Computed values

Q: What does HSE give for AgSBr3 (P-1, No. 2)?
A: The sizes of the largest moments within atomic spheres (S) is 0.20 μB.

Task: estimate the r2SCAN+rVV10 result for La5SrSb6 (C2/m, No. 12).
Answer: elastic constant (C46) 18.4 GPa

Q: What does r2SCAN+rVV10 shifted to the HSE06 gap give for C13H14Cl2N2Zn (P21/m, No. 11)?
A: The refractive index at long wavelengths is 1.74, the electronic permittivity is 3.03, the refractive index at 589 nm is 1.78, the birefringence at long wavelengths is 0.169, the birefringence at 589 nm is 0.185 and the Abbe number is 29.

Q: What does r²SCAN give for Cu3PtLa2As4 (P-4m2, No. 115)?
A: The calculated band gap is 0.00 eV.

Q: What does r²SCAN give for GaNiV (I4mm, No. 107)?
A: The quadrupole coupling size (Ni) is 2.61 MHz, the highest NQR line (Ni) is 1.31 MHz, the field gradient Vzz (Ga) is -3.87 ×10²¹ V/m², the field gradient's asymmetry (Ga) is 0.11, the quadrupole coupling size (Ga) is 16.0 MHz and the highest NQR line (Ga) is 8.01 MHz.

Q: What does r2SCAN+U give for VP2O7 (P-1, No. 2)?
A: The electron density of states mass is 15 m_e, the effective density of conduction states at 300 K is 1.4e+21 per cm³, the distance to the next conduction band of its spin is 0.01 eV, the hole mass is 7.9 m_e, the hole density of states mass is 8.7 m_e and the effective density of valence states at 300 K is 6.5e+20 per cm³.

Q: What does r²SCAN give for Ga4Cu5Ba2 (Fmmm, No. 69)?
A: The electrons per atom (filled shells, Ga 4p) is 2.7 and the band centre from the Fermi level (filled shells, Ga 4p) is -2.68 eV.

Task: estimate the r2SCAN+U shifted to the HSE06 gap result for Sr2YCu2CoO7 (Ima2).
Answer: refractive index at long wavelengths 2.20, electronic permittivity 4.84, refractive index at 589 nm 2.36, birefringence at long wavelengths 0.227, birefringence at 589 nm 0.354 and Abbe number 8.2